Compound; Case; Method; Remark; Result
F at the (21-31) TB in hcp Ru; 1 solute atom per 0.93 nm²; DFT-PBEsol; the same calculation in r2SCAN missed its lab check; segregation energy from a substitutional site in bulk Ru (negative if bound) (most stable site) -2.24 eV
Mn at the Ru(0001)/O-terminated α-quartz SiO2(0001) coincidence interface; ground-state interstitial site, one solute per 0.82 nm² of interface, 13:4 surface-cell match, rotation angle 13.9°, SiO2 under -0.9% and -0.9% in-plane strain; DFT-r2SCAN; "not checked against measurements; an idealized interface, with no sites tried inside the SiO2"; segregation energy from a substitutional site in bulk Ru (negative if bound) -1.80 eV
Ge at the coincidence boundary between Ru (0001) and WC-prototype TaN (0001) terminated by Ta; substituting at the most open Ru lattice site, areal density one solute per 1.01 nm², 16:13 cell matching, rotation angle 13.9°, TaN in-plane strains of 2.2% and 2.2%; DFT-r2SCAN; "not checked against measurements; an idealized interface, with no sites tried inside the TaN"; segregation energy from a substitutional site in bulk Ru (negative if bound) -0.49 eV
interfacial Zr in the Ru(0001)/Ti-TiN(111) coincidence interface (Ti-terminated TiN); solute coverage 1 atom per 1.01 nm², 16:13 coincidence cell, 13.9° rotation, TiN strained 0.3% and 0.3%; DFT-r2SCAN; "not checked against measurements; an idealized interface, with no sites tried inside the TiN"; segregation energy from a substitutional site in bulk Ru (negative if bound) (most stable site) -0.33 eV